Computed values

According to r2SCAN, IrPt2Fe (Pmmm) (remark: not the ground state; doubtful) has a bulk modulus of 257 GPa. At the MACE-MPA-0 (machine-learned potential) level, YLuNb2O8 (C2) shows a bulk modulus of 143 GPa. According to PET-OMat-S (machine-learned potential), V2IrC (R3m) has a bulk modulus of 260 GPa. According to PBEsol, MgHfZn4 (P6/mmm) has a bulk modulus of 83 GPa. At the HSE06 level, MgLaGe2 (P4/mmm) shows a bulk modulus of 63 GPa. According to PBEsol, HfTi4VN6 (P4/mmm) has a bulk modulus of 293 GPa. According to PBEsol, Ga7P4Sb3 (R3m) has a bulk modulus of 66 GPa. At the PET-OMAD-S (machine-learned potential) level, MgSiAsP (I212121) shows a bulk modulus of 66 GPa. According to PET-MAD-S 1.6 (machine-learned potential), PtCuPS2 (Cmc21) has a bulk modulus of 112 GPa. At the PET-OMat-S (machine-learned potential) level, GaAl2Bi3 (Pmn21) shows a bulk modulus of 37 GPa. At the PBEsol level, YNiGa (P63/mmc) shows a bulk modulus of 95 GPa. According to PBEsol, In4Ga2AlAsSb6 (Cm) has a bulk modulus of 48 GPa. According to MACE-MPA-0 (machine-learned potential), Cs4RbCuO2S (P4/mmm) has a bulk modulus of 22 GPa. At the PBEsol level, Y4ZnSi3 (P4/mmm) shows a bulk modulus of 77 GPa. According to PBEsol, NbPtGa (F-43m) has a bulk modulus of 184 GPa. At the SevenNet-0 (machine-learned potential) level, Sr2LuPO6 (Fm-3m) shows a bulk modulus of 185 GPa. At the MACE-MPA-0 (machine-learned potential) level, Ca4SiGeO8 (F222) shows a bulk modulus of 94 GPa. At the PET-MAD-S 1.6 (machine-learned potential) level, AlSiO3 (P-31m) shows a bulk modulus of 161 GPa. According to HSE06, SrSWO6 (P3) has a bulk modulus of 48 GPa. At the PET-OMAD-S (machine-learned potential) level, WMoRu4Ag2 (Amm2) shows a bulk modulus of 227 GPa. At the PBEsol level, In6SbPTe4 (C2/m) shows a bulk modulus of 54 GPa. According to HSE12, MgCdHgZnTe4 (Pm) has a bulk modulus of 42 GPa. According to MACE-MPA-0 (machine-learned potential), Na2ZnSnTe4 (I-4) has a bulk modulus of 16 GPa. According to HSE06, ScPt5Al2 (I4/mmm) has a bulk modulus of 208 GPa. At the MACE-MPA-0 (machine-learned potential) level, Ba3Sc2ZrS5O4 (P1) shows a bulk modulus of 52 GPa. At the PBEsol level, ScAuAg (I4mm) shows a bulk modulus of 121 GPa. According to SevenNet-0 (machine-learned potential), GeSnTeSe (Cm) (remark: doubtful: it relaxed to a cell whose proportions differ from the given one's by over 8%) has a bulk modulus of 21 GPa. At the HSE06 level, Hf2CSb (P63/mmc) shows a bulk modulus of 157 GPa. According to PBEsol, ScGaSb2S6 (Pm) has a bulk modulus of 30 GPa. According to PBEsol, InMnVF6 (P312) has a bulk modulus of 35 GPa. At the rVV10 level, HfZrPt2S6Se2 (Cm) shows a bulk modulus of 43 GPa. At the PBEsol level, La2Cu2In (Immm) shows a bulk modulus of 66 GPa.